{"formula": "clean Cu(111) surface", "case": "pentakis(dimethylamido)tantalum adsorbed on a full inhibitor layer of aniline (bound by aniline → C6H6N* + ½ H2; 5.4 per nm²), A = 1.48 nm² per cell", "xc": "r²SCAN+rVV10", "shortest distance from the molecule's H to an inhibitor's H [Å]": 2.21, "height of the precursor's Ta above the undisturbed layer's top heavy atom [Å]": 4.4, "net Bader charge of the adsorbed molecule [e]": 0.00}
{"formula": "W(110)-(2×1)-O (0.5 ML, threefold hollow sites)", "case": "tetrakis(dimethylamido)hafnium adsorbed on a full inhibitor layer of butanethiol (bound by BuSH → C4H9S* + ½ H2; 5.3 per nm²), A = 1.70 nm² per cell", "xc": "r²SCAN+rVV10", "shortest distance from the molecule's H to an inhibitor's H [Å]": 2.21, "height of the precursor's Hf above the undisturbed layer's top heavy atom [Å]": 3.0, "net Bader charge of the adsorbed molecule [e]": 0.02}